Calculated properties

1. gas-phase dissociative ionization e⁻ + SiMe2(iBu) → SiMe(iBu) + CH3⁺ + 2 e⁻: r2SCAN-D4//ωB97X-D3(BJ) (remark: not checked against measurements) thermochemical threshold at 0 K 12.93 eV
2. Cl-atom loss on electron ionization of gaseous GeCl<sub>2</sub>(CO) (products: GeCl(CO)⁺ + Cl + 2 e⁻): r2SCAN-D4//ωB97X-D3(BJ) (remark: not checked against measurements) thermochemical threshold at 0 K 11.13 eV
3. appearance of F⁺ from gaseous AsFCl under electron impact (co-products: AsCl + 2 e⁻): r2SCAN-D4//ωB97X-D3(BJ) (remark: not checked against measurements) thermochemical threshold at 0 K 21.92 eV
4. gas-phase dissociative electron attachment e⁻ + ScEtCl2 → ScEtCl + Cl⁻: PBE0-D3(BJ)//ωB97X-D3(BJ) (remark: not checked against measurements) thermochemical threshold at 0 K 1.82 eV
5. gas-phase DEA reaction NH<sub>2</sub>Cl + e⁻ → NHCl⁻ + H: PBE0-D3(BJ)//ωB97X-D3(BJ) (remark: not checked against measurements) thermochemical threshold at 0 K 2.65 eV
6. gas-phase dissociative ionization e⁻ + GaMeI2 → GaI2⁺ + CH3 + 2 e⁻: B2GP-PLYP-D3(BJ)//ωB97X-D3(BJ) (remark: not checked against measurements) thermochemical threshold at 0 K 10.23 eV
7. the gas-phase dissociative ionization e⁻ + POI → PO⁺ + I + 2 e⁻: CCSD(T)//ωB97X-D3(BJ) (remark: not checked against measurements) thermochemical threshold at 0 K 10.60 eV
8. the gas-phase dissociative ionization e⁻ + MoI4 → MoI3⁺ + I + 2 e⁻: PBE0-D3(BJ)//ωB97X-D3(BJ) (remark: not checked against measurements; includes a large, rough spin-orbit shift) thermochemical threshold at 0 K 10.56 eV
9. gas-phase dissociative electron attachment e⁻ + MgH(OMe) → Mg(OMe) + H⁻: ωB97M-V//ωB97X-D3(BJ) (remark: not checked against measurements) thermochemical threshold at 0 K 2.33 eV
10. gas-phase dissociative electron attachment e⁻ + In(CH2tBu)Cl2 → InCl2 + CH2tBu⁻: ωB97M-V//ωB97X-D3(BJ) (remark: not checked against measurements) thermochemical threshold at 0 K 2.58 eV
11. gas-phase dissociative ionization e⁻ + WOCl4(NCMe) → WCl4(NCMe) + O⁺ + 2 e⁻, NCMe: acetonitrile: r2SCAN-D4//ωB97X-D3(BJ) (remark: not checked against measurements) thermochemical threshold at 0 K 19.72 eV
12. electron-impact fragmentation of TaHCl gas into the cation TaCl⁺ and the atomic anion H⁻: r2SCAN-D4//ωB97X-D3(BJ) (remark: not checked against measurements; a ground state's spin is unsure) thermochemical threshold at 0 K 9.65 eV
13. gas-phase DEA reaction TaH<sub>4</sub> + e⁻ → TaH<sub>3</sub>⁻ + H: r2SCAN-D4//ωB97X-D3(BJ) (remark: not checked against measurements) thermochemical threshold at 0 K 1.97 eV
14. H-atom loss on electron ionization of gaseous AsH(OH) (products: As(OH)⁺ + H + 2 e⁻): ωB97M-V//ωB97X-D3(BJ) (remark: not checked against measurements) thermochemical threshold at 0 K 11.14 eV
15. negative-ion formation pathway Ir(NO) + e⁻ → NO⁻ + Ir in the gas phase: r2SCAN-D4//ωB97X-D3(BJ) (remark: not checked against measurements; includes a large, rough spin-orbit shift) thermochemical threshold at 0 K 2.89 eV
16. gas-phase dissociative ionization e⁻ + SiMe2(OSiMe3) → SiMe(OSiMe3) + CH3⁺ + 2 e⁻: ωB97M-V//ωB97X-D3(BJ) (remark: not checked against measurements) thermochemical threshold at 0 K 11.92 eV